| Formula | Case | Functional | Remark | Quadrupole coupling C_Q of ¹⁷O [MHz] |
|---|---|---|---|---|
| a-In-Ga-O (cation ratio In:Ga = 2:1) | O atom (bonded to 3 In and 1 Ga; 3.71 Å from the defect) at an O vacancy holding one H (charge -1; as H on metal; the missing O was bonded to 1 In and 2 Ga; nearest metals Ga at 1.7 Å, Ga at 1.9 Å, In at 1.9 Å, In at 3.2 Å and In at 3.3 Å) | HSE06 on r²SCAN geometries | such values missed their lab check; a learned potential made the glass; it may ionize in a larger cell; metals trap two of the electrons, and in HSE06 such forms are almost never as stable as charge +1; the sign means little, as η is near 1 | -2.29 |